Computed values

the reaction CHC(O)CHC(C)O* + O* → CC(O)CHC(C)O* + OH* on Rh(211); rev-vdW-DF2 (remark: this method missed its lab check); activation barrier from reactants adsorbed at infinite separation: 1.24 eV
surface reaction CH2CC* + O* ⟶ CHCC* + OH* on the Ru(10-15) slab; optB88-vdW//rev-vdW-DF2 (remark: the same calculation in rev-vdW-DF2 missed its lab check; a much lower path may exist); activation barrier from reactants adsorbed at infinite separation: 1.92 eV